DFT results

rigid-ion Morse (force field) run on ordered Sn0.5Ge0.5O2 (I-4m2, No. 119), -2.4% (001) biaxial strain, out-of-plane dimension fixed finished: strain energy Es = 23.51 meV per atom, mean in-plane stress σ∥ (positive = tensile) = -14.39 GPa
PET-MAD-S 1.6 (machine-learned potential) run on MgGa2SiN4 (I-42m, No. 121), -1.5% isotropic strain within the (001) plane finished: strain energy Es = 3.832 meV per atom, mean in-plane stress σ∥ (positive = tensile) = -3.807 GPa
PET-OMat-S (machine-learned potential) run on ε-Ti2N (P42/mnm, No. 136), ε_[110] = +1.5%, uniaxial finished: strain energy Es = 2.167 meV per atom, uniaxial tensile stress (negative in compression) = 3.483 GPa
LDA run on Al2TeSe4 (I4/m, No. 87), ε_[110] = -3%, uniaxial finished: strain energy Es = 3.212 meV per atom, uniaxial tensile stress (negative in compression) = -1.445 GPa
r2SCAN+SOC run on BAl4As4Sb (I-4m2, No. 119), sheared by +4.5% between the [100] and [001] axes finished: strain energy Es = 7.659 meV per atom, tangential stress = 2.456 GPa
r2SCAN run on ordered Si0.5Ge0.5 (Pmma, No. 51), +4.5% (010) biaxial strain, out-of-plane dimension fixed finished: strain energy Es = 51.34 meV per atom, mean in-plane stress σ∥ (positive = tensile) = 7.838 GPa
r2SCAN run on LiNbO3-type ZnSnO3, +3% isotropic strain within the (11-20) plane finished: strain energy Es = 18.27 meV per atom, mean in-plane stress σ∥ (positive = tensile) = 8.328 GPa
PET-OMat-S+D3(BJ) (machine-learned potential) run on TiSnS4 (P3m1, No. 156), -3% (0001) biaxial strain, out-of-plane dimension fixed finished: strain energy Es = 20.79 meV per atom, mean in-plane stress σ∥ (positive = tensile) = -5.660 GPa
r2SCAN+rVV10 run on β-HfMo2O8, -1% isotropic strain within the (001) plane finished: strain energy Es = 1.816 meV per atom, mean in-plane stress σ∥ (positive = tensile) = -2.322 GPa
PBEsol run on Y2C3N6 (C2/m, No. 12), +2.4% (001) biaxial strain, out-of-plane dimension fixed finished: strain energy Es = 8.551 meV per atom, mean in-plane stress σ∥ (positive = tensile) = 4.342 GPa
PBEsol run on ordered Cd0.4Hg0.6S0.2Te0.8 (Cm, No. 8), ε_[010] = -0.8%, uniaxial finished: strain energy Es = 0.269 meV per atom, uniaxial tensile stress (negative in compression) = -0.331 GPa
SevenNet-l3i5 (machine-learned potential) run on YCuSnSe2S (Cc, No. 9), +2.4% (100) biaxial strain, out-of-plane dimension fixed finished: strain energy Es = 6.973 meV per atom, mean in-plane stress σ∥ (positive = tensile) = 1.816 GPa
r2SCAN+D3(BJ) run on HfZrSnS6 (Cm, No. 8), +2% isotropic strain within the (001) plane finished: strain energy Es = 8.856 meV per atom, mean in-plane stress σ∥ (positive = tensile) = 3.007 GPa
WC run on delafossite LaCuO2, +3% [11-20] uniaxial strain, lateral dimensions fixed finished: strain energy Es = 8.402 meV per atom, uniaxial tensile stress (negative in compression) = 4.915 GPa
r2SCAN+D3(BJ)-ATM run on ordered In0.25Ga0.75P0.25Sb0.5As0.25 (Pmm2, No. 25), ε_[001] = -1%, uniaxial finished: strain energy Es = 0.558 meV per atom, uniaxial tensile stress (negative in compression) = -0.679 GPa
PET-OMat-S+D3(BJ) (machine-learned potential) run on GaAl3BP5 (R3m, No. 160), +2% isotropic strain within the (0001) plane finished: strain energy Es = 8.823 meV per atom, mean in-plane stress σ∥ (positive = tensile) = 3.739 GPa